First-principles data

Formula & Functional & Remark & ΔG$_{ads}$ (harmonic approximation, 200 °C, 10 Pa) [eV] & ΔG$_{ads}$ (harmonic approximation, 300 °C, 10 Pa) [eV] & ΔG$_{ads}$ (harmonic approximation, 400 °C, 10 Pa) [eV] \\
\hline
CpH adsorbed on Si-terminated NbSi2(10-12) & rev-vdW-DF2 & this method missed its lab check on binding energies & 0.02 & 0.30 & 0.59 \\
SiBr$_{2}$ adsorbed on the Si-terminated TiSi(210) surface (b < c < a) & RPBE//rev-vdW-DF2 & the same calculation in rev-vdW-DF2 missed its lab check on binding energies & -0.31 & -0.05 & 0.21 \\